{"compound": "three-coordinated vacancy in HfO2 (Δμ(O) = −2 eV)", "method": "Our DFT code (r2SCAN, Freysoldt)", "remark": "Fermi level 2 eV below the conduction edge", "energy cost of forming the defect [eV]": 3.87}
{"compound": "three-coordinate fluorine in ZrO2 at a relative chemical potential Δμ(O) of −3 eV", "method": "VASP (PBEsol, Makov-Payne)", "remark": "Fermi level 2 eV below the conduction edge", "energy cost of forming the defect [eV]": -1.39}